| Compound | Symmetry | System | Method | Remark | Net moment [μB/atom] |
|---|---|---|---|---|---|
| FeBi2O6 | Pnnm | 20 GPa | HSE06 | - | 0.08 |
| Co3Ga | Cmcm | - | PBEsol | - | 0.83 |
| LaCuF6 | R-3 | - | r²SCAN | - | 0.25 |
| Ti2FeCoNi2GaAl | Pmm2 | - | MVS | - | 0.38 |
| Ti2FeNi9 | P4/mmm | - | r2SCAN+rVV10 | - | 0.45 |
| MnFe2MgN | P4/mmm | under biaxial strain of +2% in the (001) plane | r²SCAN | doubtful: it relaxed to a cell whose proportions differ from the given one's by over 8% | 1.64 |
| ScCo2Ga4 | I4/mmm | 8 GPa | r²SCAN | - | 0.13 |
| C4H12Br4FeP | F-43m | - | LDA+U | - | 0.23 |